Simulation summary

In the lab, WO3 (P21/c) shows a band gap of 2.6 eV (n-type). DFT (PBE) predicts that WO3 (P-421m) (-1% biaxial strain in the (001) plane) has a theoretical band-gap energy of 0.94 eV.
DFT (PBE) gives Heusler FeCo₂In (Fm3̄m, cubic) (+1.5% (001) biaxial strain) a theoretical band-gap energy of 0.00 eV.
Experiment gives BN (phase not stated) a band gap of 5.8 eV (298 K). vdW-DF-cx gives BN (Fmm2) a theoretical band-gap energy of 3.05 eV.
DFT (LDA) predicts that ordered Mg₀.₅Cd₀.₅S₀.₅Se₀.₅ (R3m, rhombohedral) (uniaxial [0001] strain of -1.2%) has a theoretical band-gap energy of 1.43 eV.
Experimentally, HfSiO4 (amorphous) has a band gap of 6.0 eV. HSE03 gives hafnium(IV) silicate (HfSiO₄) (F4̄3m, cubic) a theoretical band-gap energy of 6.06 eV.
revTPSS predicts that Zr₃Ge₃N₈ (R3, rhombohedral) (cell parameters taken from Zr₃Si₃N₈) has a theoretical band-gap energy of 2.39 eV.
GW (G0W0 from LDA) gives the sodium magnesium phosphide NaMgP (P6₃mc, hexagonal) a theoretical band-gap energy of 1.64 eV.
DFT (PBEsol) gives ordered In₀.₂₅Al₀.₇₅N (Pm, monoclinic) a theoretical band-gap energy of 2.07 eV.